Computed values

Compound, Space group, Theory, Result
Nb2TlCsO7, No. 123, MACE-MPA-0 (machine-learned potential), VRH shear modulus G 18.57 GPa; Young's modulus (Voigt–Reuss–Hill average) 49.80 GPa; C11 169.3 GPa; C12 3.47 GPa; C13 41.10 GPa; C33 43.11 GPa
InBSF4, No. 216, PBEsol, V/N 12 Å^3/atom